Simulation summary

ScGaAl2N4 in P3m1, No. 156 by PET-OMat-S (machine-learned potential) (remark: without LO-TO splitting) => highest phonon wavenumber at q = 0 (without LO–TO splitting) 786 1/cm
NbCrAlC in P-6m2, No. 187, (11-20)-plane biaxial strain: +1.6% by r2SCAN => electronic density of states near the Fermi level (within about 0.2 eV) 0.639 states/eV per atom, total energy per atom referenced to zero strain 7.631 meV atom⁻¹, mean in-plane stress σ∥ (positive = tensile) 5.944 GPa
B1 SrS, P = 1.5 GPa by TASK => harmonic mean of the directional hole effective masses 0.639 m₀
PdCoSi in P-62m, No. 189 by PET-OMat-S (machine-learned potential) => cell volume per atom 13 Å^3/atom
NiAgRu2 in P4mm, No. 99 by SevenNet-0 (machine-learned potential) => wavenumber of the lowest-lying optical phonon at the Brillouin zone centre (negative if imaginary) 83.71 1/cm
YIn4N5 in I4/mmm, No. 139, at the lattice parameters of YSc4N5 by LDA => computed band-gap energy 0.4 eV
Ca2AgSn in Amm2, No. 38, -1.6% [001] uniaxial strain by PBE => electronic density of states near the Fermi level (within about 0.2 eV) 0.519 states/eV per atom
SbBN2 in R3m, No. 160 by PET-OMat-S (machine-learned potential) => cell volume per atom 11 Å^3/atom
SnGeRhVTe6, sheet, +1.2% biaxial strain in its plane by HSE06 (remark: doubtful) => ionisation energy 5.4 eV
Pt6InSb in P4/mmm by PBEsol => electronic density of states near the Fermi level (within about 0.2 eV) 0.375 states/eV per atom
Ba4Zr3HfO12 in P4/mmm by MACE-MPA-0 (machine-learned potential) => E_f -3.4 eV/atom
MgCdTe2 in P4/mmm, No. 123 by r2SCAN => electronic density of states near the Fermi level (within about 0.2 eV) 0.167 states/eV per atom, average Fermi velocity 3.957 10⁵ m/s